2×1 reconstruction of the clean Ge(001) surface, neutral In atom on Ge's site, surface supercell of 1.28 nm² by rev-vdW-DF2//r2SCAN+rVV10 (remark: r2SCAN+rVV10 missed its lab check) → E_seg(9→1), top layer, negative = favourable -0.88 eV, E(layer 2) − E(layer 9) -0.32 eV, segregation energy from the ninth to the third atomic layer (between the dimer rows), negative if favourable -0.33 eV, E_seg, 9th → 4th layer, between dimer rows (negative if favorable) -0.18 eV, segregation energy from layer 9 to layer 4 (beneath a dimer row), negative if favorable -0.04 eV, segregation energy from the ninth to the sixth atomic layer, negative if favourable -0.05 eV
an isolated pair of neutral Kr and Pd atoms, lowest electronic state found, relative to the separate atoms by scalar-relativistic CCSD(T) (remark: not checked against measurements) → V(r = 1.6 Å) 12.37 eV, V(r = 1.8 Å) 4.562 eV, V(r = 2 Å) 1.383 eV, V(r = 2.2 Å) 0.210 eV, V(r = 2.4 Å) -0.148 eV
tungsten nickel boride W3NiB3 [Cmcm], crystal structure from r²SCAN, cell edges a, b, c in order of increasing length by r2SCAN with spin–orbit coupling → Sharvin conductance per unit area through the (001) plane 0.420 ×10¹⁵ S/m², Sharvin conductance per unit area through the (100) plane 0.458 ×10¹⁵ S/m², Sharvin conductance per unit area through the (010) plane 0.494 ×10¹⁵ S/m², Sharvin conductance per unit area through the (110) plane 0.465 ×10¹⁵ S/m², Sharvin conductance per unit area through the (101) plane 0.454 ×10¹⁵ S/m², Sharvin conductance per unit area through the (011) plane 0.488 ×10¹⁵ S/m²
decomposition of surface-bound AlH(CH3)2 to surface-bound AlH(CH3) and CH3 on aluminum-terminated RuAl(100) by r2SCAN+rVV10//rev-vdW-DF2 (remark: this method puts whole depositions too far uphill) → reaction energy E_rxn, non-interacting separate adsorbates 0.72 eV
N_O defect at the (11-20) 180° domain wall in R3c LiNbO3, Y-type wall, q = -1, defect at (0.625, 0.875, 0.25) in the rhombohedral cell of the paraelectric parent, 82 Å² of wall per defect by r2SCAN on r2SCAN+rVV10 geometries (remark: not checked against measurements) → domain-wall propagation barrier in the absence of the defect, at equal wall area 0.214 eV
molybdenum silicide Mo5Si3 [I4/mcm], (100) face, outer planes as cut: Mo2/Si2/Mo2/Mo2 at depths of 0.0/0.9/1.4/1.9 Å, axes: 9.7 × 9.7 × 4.9 Å by RPBE//rev-vdW-DF2 (remark: not checked against measurements) → electron work function 3.80 eV
amorphous gallium zinc oxide with an atomic Ga:Zn ratio of 1:5, O atom (of those within 4 Å) whose 1s level changes most at an O vacancy holding one H (charge -1; with two electrons trapped on metals) by r2SCAN ΔSCF (remark: not checked against measurements; a learned potential made the glass; some sites may ionize in a larger cell; most sites are probably less stable than at charge +1) → 1σ spread of the O 1s core-level binding-energy shift over 6 sites 0.39 eV
c-Ge (Fd-3m) at a substitutional As doping level of 3.4×10²⁰ cm⁻³ (atomic fraction 0.781%), periodic neutral impurities, r2SCAN lattice of the undoped host, spin-orbit coupling neglected, conduction band minimum taken at the L point by LAK on r2SCAN geometries (remark: not checked against measurements) → undoped-host Γ-valley offset EΓ − Ec 0.032 eV, change with doping in the energy of the zone-centre valley relative to the conduction band edge -0.027 eV, Δ-valley energy at 0.81 Γ–X relative to the CBM (undoped) 0.300 eV, change from undoped to doped in the band-edge-referenced energy of the conduction valley 0.81 of the way from the zone centre to X 0.006 eV